DFT results

Q: What does HSE06 give for Ba2Sb2O7 (space group Imma) (remark: without LO-TO splitting)?
A: The highest phonon wavenumber at q = 0 (without LO–TO splitting) is 752 cm-1.

Task: estimate the r²SCAN result for Al$_{4}$N$_{3}$P (space group Cm) (remark: without LO-TO splitting).
Answer: highest phonon wavenumber at q = 0 (without LO–TO splitting) 664 cm-1

Q: What does r²SCAN give for Rb2SnCl2I4 (space group C2/m) (remark: without LO-TO splitting)?
A: The highest phonon wavenumber at q = 0 (without LO–TO splitting) is 272 cm-1.

Q: What does r²SCAN give for IrZr$_{2}$ (space group I4/mmm) (remark: without LO-TO splitting)?
A: The highest phonon wavenumber at q = 0 (without LO–TO splitting) is 236 cm-1.

Task: estimate the PBEsol result for ZnNiPtMg (space group I$\bar{4}$m2) (remark: without LO-TO splitting).
Answer: highest phonon wavenumber at q = 0 (without LO–TO splitting) 319 cm-1

Q: What does PET-OMAD-S (machine-learned potential) give for AlNbHf$_{2}$C$_{4}$ (space group Pmmm) (remark: without LO-TO splitting)?
A: The highest phonon wavenumber at q = 0 (without LO–TO splitting) is 733 cm-1.

Task: estimate the PET-OMAD-S (machine-learned potential) result for A15 IrV$_{3}$ (+3.6% biaxial strain in the (111) plane, other dimensions held) (remark: without LO-TO splitting).
Answer: highest phonon wavenumber at q = 0 (without LO–TO splitting) 277 cm-1

Task: estimate the PBEsol result for LaYO3 (space group P-3m1) (at 7.5 GPa) (remark: without LO-TO splitting).
Answer: highest phonon wavenumber at q = 0 (without LO–TO splitting) 568 cm-1